First-principles data

tetragonal Ti6RhCu (space group I4/mmm) / HISS / density of states within about 0.2 eV of the Fermi level: 0.581 states/eV per atom
hexagonal BeLa3LuS7 (space group P6_3), substitutional phosphorus on the sulfur site (PS) (site 1 of 3), 1 out of 14 / SOGGA / computed widest gap near the Fermi level: 0.727 eV / computed gap between filled and empty levels: 0.000 eV
tetragonal BeAg2I4 (101) (space group I-42m), film thickness 11.2 Å / HISS / computed smallest direct gap: 4.311 eV
orthorhombic Ga7AlP6As2 (space group Cmm2) / DFT (r2SCAN) / lattice constant a: 7.794 Å / lattice constant b: 7.794 Å / lattice constant c: 11.00 Å
monoclinic LiCa2ReO6 (space group C2/m) / DFT (r2SCAN) / lattice constant a: 9.412 Å / lattice constant b: 5.412 Å / lattice constant c: 5.461 Å
rhombohedral Ni8SiGe7 (space group R3) / PBEsol+DMFT / largest lasting moment of a d shell in the paramagnet: 0.040 μB / largest instantaneous moment of a d shell: 0.973 μB / mass enhancement of the quasiparticles: 1.177
hexagonal Ta2WN3 (space group P-6m2) / DFT-PBEsol / density of states within about 0.4 eV of the Fermi level: 0.330 states/eV per atom
tetragonal Zr2MnZn (space group P4/mmm), neutral zinc monovacancy (VZn), supercell size: 32 atoms, reference: pure elements / r²SCAN+rVV10 / defect formation energy: 1.62 eV
monoclinic bismuth pyrotitanate (space group C2/m) / hybrid DFT (HSE06) / computed band gap: 3.79 eV [observed: Bi2Ti2O7 (Fd-3m): band gap 3.0 eV]
orthorhombic CuZnBi (space group Cmcm), atomically thin sheet, 1-layer / rVV10 (remark: doubtful: the k-mesh, or the interpolation on it, may be too coarse) / cleavage energy: 0.52 J/m²
hexagonal WMo3Se8 (space group P-6m2), substitutional chlorine on the selenium site (ClSe) (site 2 of 4), 12.5% Cl doping / DFT (LDA) (remark: doubtful) / net spin moment of the cell: 0.138 μB / largest spin moment on one atom: 0.081 μB
chalcopyrite-type CuPN2, substitutional gallium on the phosphorus site (GaP), 1 out of 8 / AK13 / computed widest gap near the Fermi level: 2.316 eV / computed gap between filled and empty levels: 0.000 eV
orthorhombic sodium tetrachlorogallate (space group P2_12_12_1), substitutional cadmium on the sodium site (CdNa), 1 out of 4 / hybrid DFT (HSE06) (remark: doubtful: it includes the strain energy of another functional's geometry) / substitution energy: 3.39 eV
orthorhombic HfSn2GeO8 (space group Immm) / mBEEF / computed band gap: 2.17 eV
monoclinic Cd2SnSi2O8 (space group C2/m) / DFT (r2SCAN) / lattice constant a: 13.26 Å / lattice constant b: 3.077 Å / lattice constant c: 10.04 Å
1T-tantalum(IV) sulfide (space group P-3m1) / HSE06+D3(BJ) (remark: doubtful: the cell's symmetry or starting geometry may have kept it from a lower structure) / density of states within about 0.4 eV of the Fermi level: 0.362 states/eV per atom
hexagonal Ta2NbMoSe8 (space group P-6m2) / DFT (r2SCAN) (remark: doubtful: it includes the strain energy of another functional's geometry) / energy of formation: -0.88 eV per atom
orthorhombic Zr2TiGeO8 (space group Imm2) / DFT (r2SCAN) / energy of formation: -3.06 eV per atom
hexagonal Y2LuScO6 (11-20) (space group P-6m2), film thickness 5.4 Å / DFT-PBEsol / surface energy: 1.39 J/m²
CoAsS (space group Pca21), (010) surface, 16.5 Å film / PBEsol+U / electron affinity: 4.72 eV
monoclinic In6SSe8 (space group Cm), neutral selenium monovacancy (VSe) (site 3 of 8), supercell size: 45 atoms / r²SCAN+D3(BJ) (remark: doubtful: the cells may differ in a second way, such as a distortion that only some of them made, so their differences needn't come from the stated change) / mean outward shift of the defect site's first shell of neighbours: -0.240 Å
HfCo4As2 (space group P42/mnm), Ga substituting for As, 1 in 8 / PBEsol+DMFT / largest lasting moment of a d shell in the paramagnet: 0.412 μB / largest instantaneous moment of a d shell: 1.478 μB
tetragonal actinium oxybromide (100) (space group P4/nmm), film thickness 10.7 Å / hybrid DFT (HSE06) / surface energy: 0.65 J/m²
Cd2HgZnTe4 (space group R3m) / revPBE0 / computed widest gap near the Fermi level: 1.661 eV / computed gap between filled and empty levels: 1.661 eV
tetragonal W2Mo (101) (space group I4/mmm), film thickness 11.9 Å / HSE03 (remark: doubtful: it includes the strain energy of another functional's geometry) / surface energy: 4.02 J/m²
tetragonal Gd2Au2Sn (space group P4/mbm) / WC / net moment: 2.83 μB per atom
rhombohedral Ca3Cu4 (space group R-3), neutral carbon in an interstitial position (C_i), supercell size: 28 atoms / HSE03 / density of states within about 0.4 eV of the Fermi level: 0.392 states/eV per atom
Fe6BSi2 (space group P31m), neutral Fe vacancy (13-fold site), 27-atom cell / DFT-PBEsol / density of states within about 0.4 eV of the Fermi level: 0.704 states/eV per atom / spin polarisation near the Fermi level: -31.26 % / net spin moment of the cell: 32.65 μB / largest spin moment on one atom: 2.181 μB
In6Ga2As7Sb (space group Cm), neutral Sb-on-In antisite (site 3 of 6), 48-atom cell / hybrid DFT (HSE06) (remark: doubtful) / net spin moment of the cell: 0.500 μB / largest spin moment on one atom: 0.048 μB
orthorhombic InGaNAs (110) (space group Pmc2_1), film thickness 13.2 Å / HISS+SOC / ionization potential: 5.77 eV
monoclinic TaNb4Si3 (space group C2/c), substitutional germanium on the silicon site (GeSi) (next to 8 Nb and 2 Si), 1 out of 12 / DFT (r2SCAN) / lattice constant a: 11.25 Å / lattice constant b: 10.03 Å / lattice constant c: 5.105 Å / mean distance from the doped site to its 10 nearest neighbours: 2.664 Å / change in volume per atom: 0.427 %
monoclinic TiSnSSe3 (space group Pm), atomically thin sheet, 2L / r²SCAN+D3(BJ) / work function: 6.03 eV